[DFT-r2SCAN] amorphous In-Ga mixed oxide with a molar In-to-Ga ratio of 2:1, Ga atom (bonded to 5 O at 1.86 to 1.99 Å), pristine, quenched model 4 (remark: such values missed their lab check; a learned potential made the glass): quadrupole coupling C_Q of ⁷¹Ga = 10.0 MHz, field-gradient asymmetry η = 0.35
[rev-vdW-DF2] MoCl4(a) → MoCl3(a) + Cl(a) on Si-terminated Mo3Si(110) predosed to a coverage of 14.8 H atoms/nm², 1.35 nm² of surface per periodic cell (remark: this method missed its lab check on clean surfaces' barriers; an adsorbed state may be short-lived; the saddle has no imaginary mode on a rigid slab; the layer rearranges into a higher form than its reference, and a lower one may exist): activation barrier from the adsorbed reactant = 0.46 eV
[binary-encounter-Bethe (BEB) theory on G0W0 levels//ωB97X-D3(BJ)] gaseous SiCl, name: chlorosilylidyne radical (remark: not checked against measurements): total electron-impact ionization cross section at 8 eV = 0.0912 Å², total electron-impact ionization cross section at 10 eV = 0.502 Å², total electron-impact ionization cross section at 12 eV = 0.902 Å², total electron-impact ionization cross section at 15 eV = 2.10 Å², total electron-impact ionization cross section at 20 eV = 3.98 Å², total electron-impact ionization cross section at 30 eV = 6.16 Å²
[DFT-r2SCAN] Ge-centred dangling bond with Si₂Ge back-bonds near the SiO2/Si0.75Ge0.25(001) interface with Si0.75Ge0.25 at its own relaxed lattice constant, 0.9 Å into the Si0.75Ge0.25 from interface 1, total charge 0, reaction: Ge• + NH3 → Ge-NH2 + H (remark: one path at one site in one model; the bonds that change differ from those named; the released atom ends up bonded, not free; not checked against measurements): reverse barrier = 0.04 eV
[r2SCAN+rVV10] hydroxylated α-cristobalite SiO2(101) with 4.9 single silanols per nm², etch step (*O)3Si(OH) + HF(g) + H2O(g) → (*O)3SiF + H2O(g) + H2O(g) (HF replacing OH, with H2O as the proton's relay), simulation cell with a 1.63 nm² cross-section parallel to the surface (remark: not checked against measurements): co-adsorption energy of both molecules before reaction (negative if bound) = -1.48 eV, reaction energy (from the separated reactants to the separated products) = -0.24 eV, reaction energy (from the separated reactants to the separated products, at the best site found) = -0.34 eV, reaction energy (from the separated reactants to the adsorbed products, before desorption) = -1.50 eV, desorption energy of both gaseous products = 1.26 eV
[LC-ωPBE-D3(BJ)/SMD//B3LYP-D4] Si–Si acid hydrolysis of SiHF2-SiH3 (silicon cluster model, aqueous, with H3O⁺), 3 extra explicit H2O, [etchant] = 1 M, associative pathway (remark: this method missed its lab check; the change with temperature is unreliable; probably too high, as the hydronium must stay beside the bond): log10 of the Eyring rate per bond in s⁻¹ (80 °C, 1 mol/L of etchant) = -13.0, log10 of the Eyring rate per bond in s⁻¹ (160 °C, 1 mol/L of etchant) = -10.1
[DFT-HSE06] O vacancy with 2 H atoms added near the interface between orthorhombic Hf0.5Zr0.5O2(100) and amorphous SiO2, d = 1.8 Å from interface 1, in the o-Hf0.5Zr0.5O2 region (remark: one site in one model): net spin moment (charge state -1) = 1 μB, largest Hirshfeld spin of one atom, on Zr (charge state -1) = 0.59 μB
[r2SCAN on r2SCAN+rVV10 geometries] 2H-MoTe2 (space group P63/mmc) with As replacing 1.56% of the Te atoms (4.1×10²⁰ cm⁻³), layered bulk crystal, periodic neutral dopants, pristine r2SCAN+rVV10 cell, no SOC (remark: not checked against measurements): energy of the conduction valley at K relative to the band edge (undoped host) = 0.139 eV, change on doping in the energy of the conduction valley at K relative to the band edge = -0.019 eV, depth of the valence valley at K below the valence band edge (undoped host) = 0.071 eV, change on doping in the depth of the valence valley at K below the valence band edge = 0.052 eV